First-principles data

At the HISS level, orthorhombic Co-Cu-Ni compound CoCu₃Ni₃ (Imm2) shows a density of states within about 0.2 eV of the Fermi energy of 0.250 states/eV per atom, a spin polarization near the Fermi level of -26.44 % and a maximum spin magnetic moment on a single atom of 2.314 μB.